DFT results

compound; space group; system; functional; result
PbMnF6; P-1; on the lattice of MnSnF6; PBEsol; "shear modulus (Hill average) 11.01 GPa; Young's modulus (Hill average) 22.79 GPa; largest spin moment on one atom 2.487 μB; Poisson's ratio (Hill average) 0.035; longitudinal speed of sound in a polycrystal 2.124 km/s; transverse speed of sound in a polycrystal 1.475 km/s"
Hg2Mg2SSe3; P3m1; on the lattice of Mg2Cd2SSe3; PBEsol; "shear modulus (Hill average) 13.89 GPa; Young's modulus (Hill average) 38.41 GPa; elastic constant C11 75.21 GPa; elastic constant C12 49.08 GPa; elastic constant C13 40.76 GPa; elastic constant C33 81.02 GPa"
CsCuC2; P4/mmm; -; SevenNet-0 (machine-learned potential); "shear modulus (Hill average) 13.92 GPa; Young's modulus (Hill average) 35.09 GPa; elastic constant C11 19.49 GPa; elastic constant C12 9.11 GPa; elastic constant C13 -4.87 GPa; elastic constant C33 283.2 GPa"
CTe2; Cmce; at 0.5 GPa; rVV10; "shear modulus (Hill average) 5.28 GPa; Young's modulus (Hill average) 13.94 GPa; Poisson's ratio (Hill average) 0.321"
BiO2; C2/c; -; PET-OMat-S (machine-learned potential); "shear modulus (Hill average) 33.74 GPa; Young's modulus (Hill average) 86.42 GPa; Poisson's ratio (Hill average) 0.281; longitudinal speed of sound in a polycrystal 3.516 km/s; transverse speed of sound in a polycrystal 1.941 km/s; elastic Debye temperature 261.7 K"
Al2Ga3N4Sb; Cm; -; PET-OMat-S (machine-learned potential); "shear modulus (Hill average) 75.51 GPa; Young's modulus (Hill average) 188.0 GPa; Poisson's ratio (Hill average) 0.245; longitudinal speed of sound in a polycrystal 6.472 km/s; transverse speed of sound in a polycrystal 3.762 km/s; elastic Debye temperature 519.1 K"
Cu2Ni2Co3; C2/m; -; EAM (force field); "shear modulus (Hill average) 69.19 GPa; Young's modulus (Hill average) 181.5 GPa; Poisson's ratio (Hill average) 0.311; longitudinal speed of sound in a polycrystal 5.332 km/s; transverse speed of sound in a polycrystal 2.792 km/s; elastic Debye temperature 414.8 K"
MoMnP2; P63/mmc; -; PET-OMat-S (machine-learned potential); "shear modulus (Hill average) 107.8 GPa; Young's modulus (Hill average) 266.2 GPa; elastic constant C11 232.5 GPa; elastic constant C12 77.15 GPa; elastic constant C13 148.4 GPa; elastic constant C33 406.7 GPa"
MgPbSeTe; P2/m; -; PET-OMat-S (machine-learned potential); "shear modulus (Hill average) 23.52 GPa; Young's modulus (Hill average) 60.24 GPa; Poisson's ratio (Hill average) 0.281; longitudinal speed of sound in a polycrystal 3.463 km/s; transverse speed of sound in a polycrystal 1.913 km/s; elastic Debye temperature 208.2 K"
TlCuPdZr; F-43m; -; SevenNet-0 (machine-learned potential); "shear modulus (Hill average) 14.45 GPa; Young's modulus (Hill average) 41.87 GPa; elastic constant C11 137.0 GPa; elastic constant C12 134.3 GPa; elastic constant C44 41.87 GPa; Poisson's ratio (Hill average) 0.448"
CdGe2; R-3m; -; PET-OMat-S (machine-learned potential); "shear modulus (Hill average) 13.21 GPa; Young's modulus (Hill average) 36.04 GPa; elastic constant C11 73.60 GPa; elastic constant C12 25.10 GPa; elastic constant C13 32.45 GPa; elastic constant C33 69.79 GPa"
Zn2GaAl; Pmma; -; MACE-MPA-0 (machine-learned potential); "shear modulus (Hill average) 6.45 GPa; Young's modulus (Hill average) 18.78 GPa; Poisson's ratio (Hill average) 0.455; longitudinal speed of sound in a polycrystal 3.696 km/s; transverse speed of sound in a polycrystal 1.058 km/s; elastic Debye temperature 141.4 K"
Ti3Nb2C4; C2/m; -; PET-OMat-S (machine-learned potential); "shear modulus (Hill average) 129.9 GPa; Young's modulus (Hill average) 322.0 GPa; Poisson's ratio (Hill average) 0.239; longitudinal speed of sound in a polycrystal 7.996 km/s; transverse speed of sound in a polycrystal 4.680 km/s; elastic Debye temperature 679.7 K"
Mg2PbCl6; P-31m; -; PBEsol; "shear modulus (Hill average) 15.35 GPa; Young's modulus (Hill average) 40.62 GPa; elastic constant C11 63.62 GPa; elastic constant C12 31.38 GPa; elastic constant C13 28.47 GPa"
BiYNa2Te4; P2/m; -; MACE-MPA-0 (machine-learned potential); "shear modulus (Hill average) 16.16 GPa; Young's modulus (Hill average) 40.02 GPa; Poisson's ratio (Hill average) 0.238; longitudinal speed of sound in a polycrystal 2.957 km/s; transverse speed of sound in a polycrystal 1.734 km/s; elastic Debye temperature 178.5 K"
γ-InSe; R3m; -; r2SCAN+D3(BJ); "shear modulus (Hill average) 15.08 GPa; Young's modulus (Hill average) 38.07 GPa; energy relative to the P63/mmc structure -0.36 meV/atom; Poisson's ratio (Hill average) 0.262"
GaAlPd5Cd; I4mm; -; PET-OMat-S (machine-learned potential); "shear modulus (Hill average) 45.67 GPa; Young's modulus (Hill average) 122.9 GPa; elastic constant C11 183.1 GPa; elastic constant C12 94.67 GPa; elastic constant C13 117.0 GPa; elastic constant C33 174.5 GPa"
AlCu2Pt2; R-3m; -; PET-OMat-S (machine-learned potential); "shear modulus (Hill average) 64.10 GPa; Young's modulus (Hill average) 170.8 GPa; elastic constant C11 277.3 GPa; elastic constant C12 126.6 GPa; elastic constant C13 108.3 GPa; elastic constant C33 282.7 GPa"
D03 Fe3Ge; -; -; MACE-MPA-0 (machine-learned potential); "shear modulus (Hill average) 70.80 GPa; Young's modulus (Hill average) 188.6 GPa; elastic constant C11 230.6 GPa; elastic constant C12 164.8 GPa; elastic constant C44 117.5 GPa; Poisson's ratio (Hill average) 0.332"
BaAgGa6; P4/mmm; -; r2SCAN; "shear modulus (Hill average) 22.85 GPa; Young's modulus (Hill average) 60.87 GPa; elastic constant C11 87.31 GPa; elastic constant C12 45.94 GPa; elastic constant C13 40.43 GPa; elastic constant C33 118.6 GPa"
Hg3BeS4; P-43m; -; vdW-DF2; "shear modulus (Hill average) 18.53 GPa; Young's modulus (Hill average) 49.38 GPa; elastic constant C11 64.75 GPa; elastic constant C12 41.17 GPa; elastic constant C44 25.10 GPa; Poisson's ratio (Hill average) 0.332"
AgMgP; P4/nmm; -; r2SCAN; "shear modulus (Hill average) 37.19 GPa; Young's modulus (Hill average) 97.43 GPa; elastic constant C11 143.3 GPa; elastic constant C12 41.42 GPa; elastic constant C13 66.47 GPa; elastic constant C33 134.5 GPa"
Hg4SeSTe2; I-4; -; Stillinger-Weber (force field); "shear modulus (Hill average) 16.78 GPa; Young's modulus (Hill average) 45.22 GPa; elastic constant C11 66.42 GPa; elastic constant C12 41.53 GPa; elastic constant C13 40.65 GPa; elastic constant C33 65.27 GPa"
Rb4ZnCdSiSn; Cm; -; MACE-MPA-0 (machine-learned potential); "shear modulus (Hill average) 4.35 GPa; Young's modulus (Hill average) 11.66 GPa; Poisson's ratio (Hill average) 0.339; longitudinal speed of sound in a polycrystal 2.234 km/s; transverse speed of sound in a polycrystal 1.103 km/s; elastic Debye temperature 109.0 K"